With GGA-PBEsol, we obtain for AuCuCs₂I₆ in I4/mmm a Debye temperature from elastic wave velocities of 105.5 K.
With GFN1-xTB (tight binding), we obtain for GaB4N3P2 in Imm2 a bulk modulus K of 170 GPa.
Calculations on beta-Sn in I41/amd (-0.8% biaxial strain in the (100) plane) with r²SCAN yield a lowest ω_opt(Γ) (< 0 if imaginary) of 47.31 cm-1.
Calculations on SnInZr₂ in P4/mmm with SG4 yield a lowest ω_opt(Γ) (< 0 if imaginary) of 90.26 cm-1.
With r²SCAN, we obtain for Mg3Hf5ZrN3 in Cm (remark: doubtful) a mixing energy relative to MgZr₂N and MgHf₂N in the C2/m structure of -0.985 meV/atom.
With r²SCAN, we obtain for CdNaAs in F-43m a unit-cell parameter a of 6.545 angstrom, a density of 4.984 g/cm³ and a mean nearest-neighbour distance of 2.834 angstrom.
Calculations on NiSi₂ in Fm-3m (ε_biax = -1.5% in the (110) plane) with GGA-PBEsol yield a lowest ω_opt(Γ) (< 0 if imaginary) of 305.5 cm-1, an electron-phonon coupling constant λ of 0.270 and an electron mean free path λ (300 K) of 13.70 nm.
Calculations on Cu₄AgRh in F-43m with optB86b-vdW yield a formation energy from the elements of 0.11 eV/atom.
With vdW-DF, we obtain for Rh₂LaB₂C in I4/mmm (remark: doubtful: it includes the strain energy of another functional's geometry) a formation energy from the elements of -0.63 eV/atom.
Calculations on HgCaI₂ in R-3m with GGA-PBEsol yield a formation energy from the elements of -1.28 eV/atom.
Experimentally, LiGaSe2 (Pna21) has a band gap of 3.57 eV. Calculations on LiGaSe2 in P-4m2 with PBE0 yield a calculated minimum direct energy gap of 3.035 eV.
Calculations on SnPb₂SrTe₄ in P4/mmm with HSE yield a formation energy from the elements of -0.78 eV/atom.
With r²SCAN, we obtain for MoTa₂ZrSi₂ in Cm an electron-phonon coupling constant λ of 0.360 and an electron mean free path λ (300 K) of 4.422 nm.
With r²SCAN, we obtain for LiCaCoH6 in F-43m a static dielectric constant ε_0 of 12.1.
Calculations on Ti₄AsPS₄ in P2/m with DFT-LDA yield a density of states within about 0.4 eV of the Fermi energy of 0.566 states/eV per atom.
With HSE, we obtain for Pb₂Cd₂SeS₃ in C2 a calculated minimum direct energy gap of 1.981 eV.
Calculations on Ga₂InLuN₄ in P3m1 with GGA-PBEsol (remark: doubtful) yield a static dielectric constant ε_0 of 12.1.
Calculations on In2Ga3N2As3 in Imm2 with HSE yield a formation energy from the elements of -0.09 eV/atom.
Calculations on InCu₄Lu in F-43m with r²SCAN yield a formation energy from the elements of -0.32 eV/atom.
With DFT-LDA, we obtain for Si₄GeSn₃ in Amm2 (remark: without LO-TO splitting) a highest phonon wavenumber at q = 0 (without LO–TO splitting) of 443 cm-1.
Calculations on InB₄NP₄ in R3m with PET-MAD-S 1.6 (machine-learned potential) yield a G_VRH of 104.8 GPa, a modulus of elasticity (Hill average) of 256.3 GPa, an elastic stiffness constant C11 of 325.9 GPa, an elastic stiffness constant C12 of 66.05 GPa, an elastic stiffness constant C13 of 56.67 GPa and an elastic stiffness constant C33 of 376.3 GPa.
With r²SCAN, we obtain for Zn₃Mg₂S₄Te in R3m a lowest ω_opt(Γ) (< 0 if imaginary) of 30.37 cm-1.
With rVV10, we obtain for PtZr₂S₄Se₂ in C2/m a calculated E_gap of 0.36 eV.
Calculations on Cs2SrOsO6 in Fm-3m with GGA-PBEsol yield a V/N of 16.5 Å³/atom.
Calculations on Au₂LaBaAs₂ in P-3m1 with SCAN yield a calculated E_gap of 0.00 eV.
Calculations on Hg₄CdSe₄Te in Cm with DFT-LDA yield a calculated E_gap of 0.00 eV.
Calculations on Ca₃BaO₄ in Cmmm with PBEsol+D3(BJ) yield a V/N of 15.0 Å³/atom.
Calculations on OsNb₁₁ in Immm with optPBE-vdW yield a density of states within about 0.4 eV of the Fermi energy of 1.145 states/eV per atom.
Calculations on Ag₂SI₄ in I4/m with EV93 (remark: doubtful) yield a hole effective mass m_h* harmonically averaged over directions of 1.157 m_0.
With GGA-PBEsol, we obtain for CoDySi₃ in I4mm a formation energy from the elements of -0.77 eV/atom.
With DFT-LDA, we obtain for ZnCuIr₂ in C2/m a V/N of 13.0 Å³/atom.
With r²SCAN, we obtain for ReMoV₂ in F-43m a V/N of 14.1 Å³/atom.